Simulation summary

* bare α-quartz SiO2(0001), closed by siloxane bridges, etch step (*O)4Si + H2O(g) → (*O)3Si(OH) + *OH (H2O breaking the Si-O back bond), 1.44 nm² cell: HSE06-D3(BJ)//r2SCAN+rVV10 with a ωB97M-V cluster correction (remark: not checked against measurements) reactant adsorption energy (negative if bound) -0.18 eV, ΔE (separated reactants → product) 1.76 eV
* Cl-terminated Ge(100)-(2×1), one Cl per dimer atom, etch step Cl2(g) → Cl (held as an anion, near the surface but with no covalent bond to it) + Cl (on the site's own Ge and its neighbour Ge), with the surface's Ge-Ge parted (the first reaction of Cl2 near the Ge-Ge back bond of (*Ge)2(*GeCl)GeCl), cell area 1.28 nm²: rev-vdW-DF2//r2SCAN+rVV10 (remark: not checked against measurements) adsorption energy before reaction (negative if bound) -0.17 eV, ΔE_rxn (separated reactants → product) -0.19 eV
* (0001) surface of AlN, hydrogen-terminated away from the reaction site, reaction GaCH3(g) + NH2* → NH(GaH(CH3))* (insertion in a surface bond) at a surface Al atom, H coverage of 3/4 monolayer, adjacent Al-H group, surface supercell of 1.00 nm²: HSE06-D3(BJ)//r2SCAN+rVV10 (remark: not checked against measurements; an electron probably moves on adsorption; the surface has already gained unpaired spins; the surface rearranged as it relaxed) adsorption energy before reaction (negative if bound) -1.09 eV
* hydroxylated wurtzite ZnO(0001), with 5.6 bridging OH per nm², reaction O-H* + ZnMe2 → O-ZnMe* + CH4 (first ligand exchange), 1.08 nm² cell: HSE06-D3(BJ)//r2SCAN+rVV10 (remark: not checked against measurements; the polar slab has an unscreened field) adsorption energy before reaction (negative if bound) -1.16 eV, E_rxn (separated products vs. separated reactants) -1.33 eV, reaction energy ΔE, separated reactants → adsorbed products (before desorption) -1.57 eV, desorption energy of the gas-phase product 0.25 eV
* hydroxylated MgO(111) with 13.1 bridging OH groups nm⁻², reaction O-H* + Hf(NMe2)4 → O-Hf(NMe2)3* + HNMe2 (first ligand exchange), surface supercell of 0.91 nm²: RPBE//r2SCAN+rVV10 (remark: not checked against measurements) adsorption energy before reaction (negative if bound) 1.48 eV, E_rxn (separated products vs. separated reactants) -0.05 eV, energy of reaction from isolated reactants to isolated products, at the best site identified -0.12 eV, reaction energy ΔE, separated reactants → adsorbed products (before desorption) 0.98 eV
* Si (001) (clean, 2x1, top 3 layers Ge), reaction Ge2H6(g) → GeH3* + GeH3* (dissociative adsorption; the two halves go to facing atoms of two dimer rows) at whichever two nearby dimer atoms give the lowest path (bare Ge and bare Ge), surface supercell of 2.36 nm²: r2SCAN+rVV10 (remark: not checked against measurements) adsorption energy before reaction (negative if bound) -0.60 eV, reaction energy ΔE, separated reactants → product -1.45 eV, E(product, best site found) − E(separated reactants) -1.94 eV
* Si(111), with one H on each top Si atom, etch step (*Si)GeCl3 + H(g) → *Si• + GeHCl3(g) (H• breaking the last Ge-Si back bond, from the Ge side), 1.15 nm² cell: r2SCAN+rVV10 (remark: not checked against measurements) adsorption energy before reaction (negative if bound) -0.05 eV, reaction energy at infinite separation of both reactants and products -0.55 eV
* bare monoclinic WO3(001), ligand transfer O* + SF4 → O-SF3* + F*, which hands F to a top W atom (originally bonded to 5 O), 1.08 nm² cell: HSE06-D3(BJ)//r2SCAN+rVV10 (remark: not checked against measurements) adsorption energy before reaction (negative if bound) -0.67 eV, ΔE_rxn (separated reactants → product) 0.07 eV, best-site reaction energy, ΔEr, with the separated reactants as the zero of energy -0.02 eV
* clean GaN(10-10), with one Sc atom in the nearest like top site that isn't bonded to the site, reaction NH3(g) → NH2* + H* (dissociative adsorption; NH2 goes to the Ga atom and H to the N atom) at two bonded surface atoms (bare Ga and bare N), 1.32 nm² cell: HSE06-D3(BJ)//r2SCAN+rVV10 (remark: not checked against measurements; the adsorbed state is at another site) adsorption energy before reaction (negative if bound) -1.60 eV
* otherwise uncovered (11-20) surface of GaN, reaction NH3(g) + H* → NH2* + H2(g) (exchange with a surface group; the molecule's H atom bonds to the surface group's H atom, and the rest of the molecule stays on the surface) at a surface Ga atom, surface supercell of 1.14 nm²: rev-vdW-DF2//r2SCAN+rVV10 (remark: not checked against measurements) adsorption energy before reaction (negative if bound) -1.76 eV, E_rxn (separated products vs. separated reactants) -0.13 eV, reaction energy ΔE, separated reactants → adsorbed products (before desorption) -0.15 eV, desorption energy of the gas-phase product 0.01 eV
* (0001) surface of β-Si3N4 with 6.0 NH2 nm⁻² and 6.0 NH nm⁻², etch step (*N)SiF3 + H2O(g) → *NH + SiF3(OH)(g) (H2O breaking the last Si-N back bond; once the site has reacted with 2 HF; the site also has a dative bond), cell area 1.50 nm²: r2SCAN+rVV10 (remark: not checked against measurements; the reference surface relaxed to a lower form) adsorption energy before reaction (negative if bound) -0.59 eV, reaction energy at infinite separation of both reactants and products -0.21 eV, reaction energy before product desorption, relative to the separated reactants -1.06 eV, desorption energy of the volatile product 0.84 eV
* clean β-Ga2O3(010), ligand transfer O* + COCl2 → O-COCl* + Cl*, which hands Cl to a top Ga atom (originally bonded to 3 O), cell area 1.37 nm²: ωB97M-V//r2SCAN+rVV10 (remark: not checked against measurements; the surface is metastable, as it has a lower form) adsorption energy before reaction (negative if bound) -1.01 eV, ΔE_rxn (separated reactants → product) -3.09 eV, best-site reaction energy, ΔEr, with the separated reactants as the zero of energy -3.89 eV
* otherwise H-covered 4H-SiC(0001) with bilayer steps, reaction BH3(g) → BH2* + H* (dissociative adsorption; BH2 goes to the C atom and H to the Si atom) at an atom of a step's edge and a top atom bonded to it (bare C and bare Si), 2.62 nm² cell: r2SCAN+rVV10 (remark: not checked against measurements; the adsorbed state is at another site) adsorption energy before reaction (negative if bound) -1.18 eV
* hydroxylated monoclinic-phase HfO2(-111) with a terminal OH density of 2.3 nm⁻², a bridging OH density of 2.3 nm⁻² and 2.3 H2O per nm², etch step *Hf + *OH + HF(g) → *Hf-F + H2O(g) (HF turning OH into H2O), cell area 1.31 nm²: rev-vdW-DF2//r2SCAN+rVV10 (remark: not checked against measurements) adsorption energy before reaction (negative if bound) -0.77 eV, reaction energy at infinite separation of both reactants and products -0.29 eV, energy of reaction at the most favorable site found, from isolated reactants to desorbed products -0.46 eV, reaction energy before product desorption, relative to the separated reactants -1.30 eV
* fluorinated α-Al2O3(0001), with 15.3 F per nm², ligand transfer F* + Hhfac → hfac* + HF, which hands hfac to a top Al atom (originally bonded to 3 O and 3 F), 1.37 nm² cell: RPBE//r2SCAN+rVV10 (remark: not checked against measurements) adsorption energy before reaction (negative if bound) 0.33 eV, reaction energy with the surface in its lowest-energy configuration found, separated reactants to separated products 2.75 eV
* 5-fold site on the GaF3(01-12) surface, ligand transfer F* + BCl3 → Cl* + BFCl2, which hands Cl to a top Ga atom (originally bonded to 5 F), cell area 2.01 nm²: r2SCAN+rVV10 (remark: not checked against measurements) adsorption energy before reaction (negative if bound) -1.16 eV, reaction energy before product desorption, relative to the separated reactants -1.08 eV
* bare Al(111), reaction Mo(CO)6 → Mo(CO)5* + CO* (dissociative adsorption), 1.10 nm² cell: rev-vdW-DF2//r2SCAN+rVV10 (remark: not checked against measurements) adsorption energy before reaction (negative if bound) -0.33 eV, reaction energy ΔE, separated reactants → product -0.58 eV, E(product, best site found) − E(separated reactants) -0.67 eV
* hydroxylated anatase TiO2(001) with 4.7 terminal OH/nm², etch step HF(g) → F (on 1 Ti) + H (on 1 O) (HF splitting its H-F bond, starting over Ti and O), cell area 1.28 nm²: rev-vdW-DF2//r2SCAN+rVV10 (remark: not checked against measurements) adsorption energy before reaction (negative if bound) -0.28 eV, ΔE_rxn (separated reactants → product) -0.44 eV
* Ru(0001), with a quarter layer of O in hcp hollows (2×2), etch step HBr(g) → Br (on 1 Ru) + H (on 1 O) (HBr splitting its H-Br bond, starting over Ru and O), cell area 1.01 nm²: rev-vdW-DF2//r2SCAN+rVV10 (remark: not checked against measurements) adsorption energy before reaction (negative if bound) -0.70 eV, ΔE_rxn (separated reactants → product) -1.28 eV
* H-covered Si(001)-2×1, with one P atom just under the site, reaction SiCl2(g) + H* → SiHCl2* (insertion in a surface bond) at a surface Si atom, 2.36 nm² cell: rev-vdW-DF2//r2SCAN+rVV10 (remark: not checked against measurements) adsorption energy before reaction (negative if bound) -0.53 eV
* Ir(111), with a quarter layer of O in fcc hollows (2×2), etch step HF(g) → F (on 1 Ir) + H (on 1 O) (HF splitting its H-F bond, starting over Ir and O), 1.02 nm² cell: rev-vdW-DF2//r2SCAN+rVV10 (remark: not checked against measurements) adsorption energy before reaction (negative if bound) -0.26 eV, ΔE_rxn (separated reactants → product) -0.39 eV